Task: estimate the HSE result for Y$_{3}$BiTe$_{2}$ (space group C2/m).
Answer: calculated band-gap energy 0.00 eV

Task: estimate the GW (G0W0 from HSE06) result for LiSrAs (space group Pnma).
Answer: calculated band-gap energy 2.03 eV

Q: What does DFT-LDA give for TlSe-type thallium indium ditelluride (remark: doubtful: the gap is so narrow that the bands may be crossed or inverted)?
A: The calculated band-gap energy is 0.04 eV.
When it is measured, the band gap is 0.86 eV (indirect).

Task: estimate the HSE result for the (001) surface plane of LuPO$_{4}$ (lutetium orthophosphate) (space group I4$_{1}$/a) (film thickness 5.5 Å).
Answer: calculated band-gap energy 6.41 eV
Experimentally, bulk LuPO4 (I41/amd) has a band gap of 8.27 eV (approximate value).

Q: What does HISS give for MgPbBr$_{4}$ (space group P2/m)?
A: The calculated band-gap energy is 4.06 eV.

Q: What does r²SCAN give for BaTiH$_{4}$ (11-20) (space group R-3m) (film thickness 8.6 Å)?
A: The calculated band-gap energy is 0.00 eV.

Task: estimate the HISS result for MgTiO$_{3}$ (magnesium metatitanate) (space group P-1).
Answer: calculated band-gap energy 6.16 eV
In experiments on MgTiO3 (geikielite, R-3), the band gap is 3.7 eV.

Q: What does HSE give for Hf$_{3}$SiC (110) (space group Cmcm) (film thickness 9.7 Å)?
A: The calculated band-gap energy is 0.00 eV.

Task: estimate the HSE result for perovskite zinc metagermanate (100) (space group Pnma) (film thickness 7.6 Å).
Answer: calculated band-gap energy 3.24 eV

Task: estimate the HSE result for Ti$_{2}$In (010) (space group Cmcm) (film thickness 14.4 Å).
Answer: calculated band-gap energy 0.00 eV

Q: What does HSE give for the (10-10) surface of Ta2Ni3Ge (space group P63/mmc) (12.6 Å film)?
A: The calculated band-gap energy is 0.00 eV.

Q: What does GGA-PBEsol give for MgYPt$_{2}$ (110) (space group P4/mmm) (film thickness 7.3 Å)?
A: The calculated band-gap energy is 0.00 eV.